Ni3AgIn4 (P4/mmm), P4/mmm order with 33% unlike pairs by LAK (remark: doubtful: it includes the strain energy of another functional's geometry) => ΔE vs. Im-3m order -33.84 meV per atom